First-principles data

Within r2SCAN, SnGeO4 (I41md) (remark: signs depend on the cell's orientation) is found to have a SHG coefficient d33 of -0.21 pm/V and a SHG coefficient d31 of 0.06 pm/V.

SrCa2(TeO3)3 (P21) was studied in r2SCAN (remark: signs depend on the cell's orientation), where its SHG coefficient d22 equals 1.49 pm/V, its SHG coefficient d23 equals 1.30 pm/V, its SHG coefficient d16 equals -0.30 pm/V and its SHG coefficient d14 equals -0.29 pm/V.

Within r2SCAN, orthorhombic zinc silicon nitride (Pna21) (remark: signs depend on the cell's orientation) is found to have a SHG coefficient d33 of 2.48 pm/V, a SHG coefficient d32 of -2.31 pm/V and a SHG coefficient d31 of -0.96 pm/V.

Sn3GeSe4 (Pm) was studied in r2SCAN (remark: signs depend on the cell's orientation), where its SHG coefficient d12 equals 98.4 pm/V, its SHG coefficient d11 equals 35.6 pm/V, its SHG coefficient d32 equals 26.1 pm/V, its SHG coefficient d33 equals -15.9 pm/V, its SHG coefficient d13 equals 15.2 pm/V and its SHG coefficient d31 equals 10.3 pm/V.

Within r2SCAN, BaBe(PO4)F (Cc) (remark: signs depend on the cell's orientation) is found to have a SHG coefficient d12 of 1.19 pm/V, a SHG coefficient d33 of 1.03 pm/V, a SHG coefficient d13 of -0.85 pm/V, a SHG coefficient d32 of -0.63 pm/V, a SHG coefficient d31 of -0.53 pm/V and a SHG coefficient d11 of 0.17 pm/V.

Y3WO6(BO3) (P63) was studied in r2SCAN (remark: signs depend on the cell's orientation), where its SHG coefficient d33 equals -1.18 pm/V and its SHG coefficient d31 equals 0.04 pm/V.

langasite-type STGS was studied in r2SCAN (remark: signs depend on the cell's orientation), where its SHG coefficient d11 equals -0.79 pm/V.

SrAg2SnSe2S2 (C2) was studied in r2SCAN (remark: signs depend on the cell's orientation), where its SHG coefficient d23 equals -11.9 pm/V, its SHG coefficient d22 equals -9.47 pm/V, its SHG coefficient d16 equals 8.32 pm/V and its SHG coefficient d14 equals 0.72 pm/V.

SrNiTeO6 (P312) was studied in r2SCAN (remark: signs depend on the cell's orientation), where its SHG coefficient d22 equals 13.7 pm/V.

WSe2 (P-6m2) was studied in r2SCAN (remark: signs depend on the cell's orientation), where its SHG coefficient d22 equals -16.1 pm/V.

Ag3NbSe2S2 (Cmm2) was studied in r2SCAN (remark: signs depend on the cell's orientation), where its SHG coefficient d33 equals -6.07 pm/V, its SHG coefficient d31 equals 4.58 pm/V and its SHG coefficient d32 equals -3.16 pm/V.

Ca5Ga6O14 (Cmc21) was studied in r2SCAN (remark: signs depend on the cell's orientation), where its SHG coefficient d32 equals 0.07 pm/V, its SHG coefficient d31 equals -0.05 pm/V and its SHG coefficient d33 equals -0.05 pm/V.